First-principles data

Q: What does r2SCAN meta-GGA give for TiTa2Te4 (C2/m)?
A: The net magnetic moment is 0.2 μB per atom.

Q: What does M05 give for monoclinic BeMg2S4Zn (C2, no. 5)?
A: The theoretical band gap is 5.7 eV.

Task: estimate the r2SCAN meta-GGA result for antimony incorporated on the tellurium sublattice (Sb_{Te}) (next to 1 Ga and 2 In) in a sheet of Ga4In2S3Te3 (dopant: Sb, 11.1%).
Answer: height between the outermost atoms 5.578 Å, mean distance from the doped site to its 3 nearest neighbours 2.814 Å and change in area per atom -1.198 %

Task: estimate the r2SCAN+D3(BJ) result for Sb6SSe3Te5 (P1).
Answer: lattice constant a 4.161 Å, lattice constant b 10.32 Å and lattice constant c 11.02 Å

Task: estimate the DFT-LDA result for the (100) surface of Y2Pd2Au (P4/mbm) (11.1 Å film) (remark: doubtful: it includes the strain energy of another functional's geometry).
Answer: surface energy 1.5 J/m²

Q: What does DFT (PBEsol) give for Cu substituting for Ir (site 1 of 2) in NbWIr3Co3 (Amm2) (1 in 12)?
A: The substitution energy is 1.0 eV.

Q: What does r2SCAN meta-GGA give for trigonal C2KPdRb (P3m1, no. 156)?
A: The theoretical widest gap near the Fermi level is 1.668 eV and the theoretical gap between filled and empty levels is 1.668 eV.

Q: What does HSE06 hybrid DFT give for tetragonal CsFe2P2 (I4/mmm, no. 139)?
A: The theoretical band gap is 0.0 eV.